| compound | system | method | remark | isotropic ⁷³Ge hyperfine coupling a [MHz] | axial ⁷³Ge hyperfine coupling b (A∥ = a + 2b) [MHz] |
|---|---|---|---|---|---|
| Ge | point defect C_i, at the measured lattice, charge +1, spin 1/2, about C2v symmetry, nucleus: Ge with 4 Ge at 2.43 to 2.45 Å, 7.04 Å from the atom with the most spin, mean of 4 alike | PBEsol on HSE06 geometries | the isotropic part lacks core polarization | -1.66 | -0.16 |